At the DFT (r2SCAN) level, hexagonal AsPtY (space group No. 194) shows a 450 nm reflectance of 39 %, a 550 nm reflectance of 43 %, a 633 nm reflectance of 44 % and a 650 nm reflectance of 44 %. At the r²SCAN+rVV10 level, monoclinic Cu₂NiTe₃ (space group No. 11) shows a 450 nm reflectance of 30 %, a 550 nm reflectance of 47 %, a 633 nm reflectance of 60 % and a 650 nm reflectance of 60 %. At the DFT (r2SCAN) level, orthorhombic Au₅Ba₆Sn (space group No. 71) shows a 450 nm reflectance of 31 %, a 550 nm reflectance of 40 %, a 633 nm reflectance of 49 % and a 650 nm reflectance of 53 %. At the DFT (r2SCAN) level, orthorhombic InLu₂Ni₂ (space group No. 65) shows a 450 nm reflectance of 50 %, a 550 nm reflectance of 53 %, a 633 nm reflectance of 58 % and a 650 nm reflectance of 59 %. According to DFT (r2SCAN), tetragonal Ag₅Ga₈Zn (space group No. 82) has a 450 nm reflectance of 78 %, a 550 nm reflectance of 80 %, a 633 nm reflectance of 80 % and a 650 nm reflectance of 81 %. According to DFT (r2SCAN), tetragonal P₂Pd₇Te₂Zn (space group No. 139) has a 450 nm reflectance of 63 %, a 550 nm reflectance of 69 %, a 633 nm reflectance of 69 % and a 650 nm reflectance of 69 %. According to DFT (r2SCAN), Zn5Al (space group Cmmm) has a 450 nm reflectance of 74 %, a 550 nm reflectance of 83 %, a 633 nm reflectance of 95 % and a 650 nm reflectance of 96 %. At the DFT (r2SCAN) level, tetragonal In₅IrY (space group No. 123) shows a 450 nm reflectance of 56 %, a 550 nm reflectance of 57 %, a 633 nm reflectance of 58 % and a 650 nm reflectance of 57 %. At the DFT (r2SCAN) level, tetragonal Cu₂Ga₂IrNiTi₂ (space group No. 115) shows a 450 nm reflectance of 44 %, a 550 nm reflectance of 49 %, a 633 nm reflectance of 52 % and a 650 nm reflectance of 52 %. At the DFT (r2SCAN) level, monoclinic Pd₅Se₂ (space group No. 15) shows a 450 nm reflectance of 45 %, a 550 nm reflectance of 48 %, a 633 nm reflectance of 53 % and a 650 nm reflectance of 54 %. At the DFT (r2SCAN) level, hexagonal AsNiSm (space group No. 187) shows a 450 nm reflectance of 27 %, a 550 nm reflectance of 33 %, a 633 nm reflectance of 48 % and a 650 nm reflectance of 50 %. At the DFT (r2SCAN) level, monoclinic InIrTi₄ (space group No. 12) shows a 450 nm reflectance of 51 %, a 550 nm reflectance of 55 %, a 633 nm reflectance of 58 % and a 650 nm reflectance of 58 %. According to DFT (r2SCAN), tetragonal Al₅Ir₄Ta (space group No. 123) has a 450 nm reflectance of 43 %, a 550 nm reflectance of 51 %, a 633 nm reflectance of 55 % and a 650 nm reflectance of 56 %. According to DFT (r2SCAN), Ti3Zn (space group Pm-3m) has a 450 nm reflectance of 49 %, a 550 nm reflectance of 55 %, a 633 nm reflectance of 59 % and a 650 nm reflectance of 60 %. According to r²SCAN+rVV10, Sr3BiS4 (space group I4/mmm) has a 450 nm reflectance of 11 %, a 550 nm reflectance of 18 %, a 633 nm reflectance of 62 % and a 650 nm reflectance of 64 %. According to DFT (r2SCAN), TaNbRhAu (space group P4mm) has a 450 nm reflectance of 57 %, a 550 nm reflectance of 57 %, a 633 nm reflectance of 53 % and a 650 nm reflectance of 54 %.